Calculations on K3CuO2 (space group I4/mmm) with r²SCAN+rVV10 yield a formation enthalpy of -1.18 eV/atom.
With DFT (PBE), we obtain for Ni4SrCsAs4 (space group P4/mmm, #123) a formation enthalpy of -0.52 eV/atom.
With r²SCAN+rVV10, we obtain for IrThCa (space group Pnma, #62) a formation enthalpy of -0.60 eV/atom.
Calculations on NbSnS2 (space group P-6m2, #187) with r2SCAN meta-GGA yield a formation enthalpy of -0.91 eV/atom.
With r²SCAN+rVV10, we obtain for IrThGe3 (space group Cmmm, #65) a formation enthalpy of -0.64 eV/atom.
Calculations on ZnSO4 (space group Pnma) with r2SCAN meta-GGA yield a formation enthalpy of -1.57 eV/atom. Experimentally, it has a formation enthalpy of -978.2 kJ/mol, or -1.69 eV/atom (orthorhombic, 298 K).
Calculations on Cu5TlSe3 (space group P4/mmm, #123) with r2SCAN meta-GGA yield a formation enthalpy of -0.15 eV/atom.
Calculations on CdSn2Cl6 (space group R-3m) with r²SCAN+rVV10 yield a formation enthalpy of -1.20 eV/atom.
With r2SCAN meta-GGA, we obtain for V2Si2O9 (space group C2/c, #15) a formation enthalpy of -2.68 eV/atom.
With r²SCAN+rVV10, we obtain for ZrNF (space group P2_1/m, #11) a formation enthalpy of -2.87 eV/atom.
Calculations on Rh2P (space group Fm-3m) with r²SCAN+rVV10 yield a formation enthalpy of -0.84 eV/atom.
Calculations on Ir2W (space group Cm, #8) with DFT-LDA yield a formation enthalpy of -0.33 eV/atom.